DFT results

1. Sn2C3 in Imm2: r2SCAN meta-GGA density of states within about 0.2 eV of the Fermi level 0.219 states/eV per atom
2. Y4GeBiSe2 in Imma, orthorhombic, Imma order with 62% unlike pairs: DFT (PBEsol) density of states within about 0.4 eV of the Fermi level 0.275 states/eV per atom, energy relative to the P2/m order 17.09 meV/atom